DFT results

Formula & Symmetry & System & Method & Remark & ZPE-uncorrected E$_{bind}$(Ar_i–vacancy) with attraction taken as positive [eV] & E$_b$ of interstitial Ar to the vacancy (with ZPE, E$_b$ > 0 for attraction) [eV] \\
\hline
TiAlN$_2$ & I4$_1$/amd & Ar bound to the Ti vacancy, Ar next to 6 N, 7 Ti and 5 Al, with one Al shifted from its own site onto an Ti site & r2SCAN meta-GGA & not checked against measurements; the small cell strains the interstitial, raising its energy; the lone vacancy reconstructs, with one Al atom moved from its own site to a site of Ti & 5.44 & 5.44 \\